Computed values

zinc-blende GaSb (F-43m), Hf on Ga's site, charge +1, no free-carrier scattering | r²SCAN + T-matrix and Boltzmann transport (remark: this method missed its lab check on dopants that give free carriers; the defect's scattering is probably a little low) | 300 K lattice thermal conductivity at a defect density of 1E17 cm-3 36.1 W m-1 K-1 | lattice component of the thermal conductivity at room temperature with 1 × 10¹⁸ defects per cm³ 34.7 W m-1 K-1 | phononic thermal conductivity at room temperature with 1 × 10¹⁹ defects per cubic centimetre 27.4 W m-1 K-1 | phonon thermal conductivity at room temperature and a defect density of 1 × 10²⁰ cm⁻³ 14.8 W m-1 K-1 | lattice thermal conductivity (LTC) with 1 × 10^21 defects/cm^3 at room temperature 5.44 W m-1 K-1
wurtzite InN, C_In, 1E20 defects/cm3 of charge +1, C relaxes away from the ideal site, no phonon scattering by carriers, direction-averaged | r²SCAN + T-matrix and Boltzmann transport (remark: this method missed its lab check on dopants that give free carriers; the defect's scattering is probably a little low) | kL (T = 300 K, boundary scattering length 20 nm) 7.45 W m-1 K-1 | kL (T = 300 K, boundary scattering length 100 nm) 12.1 W m-1 K-1 | kL (T = 300 K, boundary scattering length 1000 nm) 16.8 W m-1 K-1